Formula & Symmetry & Method & Result \\
\hline
La$_6$ZnCuAl$_6$Si$_4$ & No. 189 & DFT-r2SCAN & D(E) averaged from about 0.4 eV below to about 0.4 eV above E$_F$ 0.408 states/eV per atom \\
BaAuSn & No. 194 & DFT (LDA) & E$_{form}$ -0.71 eV/atom \\